{"formula": "F-terminated m-ZrO2(-111) (18.0 F nm⁻²)", "case": "reaction ZrCl3* + F* + SiCl4(g) → ZrCl4* + SiFCl3(g) at a top Zr atom (originally bonded to already come out onto the surface, 6.4 Å from its site, and has 6 F), in a rebuilt form of the surface, 1.33 nm² cell", "xc": "rev-vdW-DF2//r2SCAN+rVV10", "remark": "not checked against measurements; a state may be metastable; the surface has many rebuilt forms, and lower ones may exist; the surface is metastable, as it has a lower form", "energy of reaction for ligand uptake [eV]": 0.03}